Simulation summary

Pt2VSi (P21/m); DFT-PBEsol; mean bond length between the V site and its 8 nearest neighbours 2.658 angstrom
Hf2ZrVO8 (C2/m, #12); DFT-PBEsol; mean bond length between the V site and its 8 nearest neighbours 2.093 angstrom
WV3SeTe7 (Pm, #6); r2SCAN+rVV10; mean bond length between the V site and its 8 nearest neighbours 2.744 angstrom
V2FeNiS2 (Pm); DFT-PBE; mean bond length between the V site and its 8 nearest neighbours 2.550 angstrom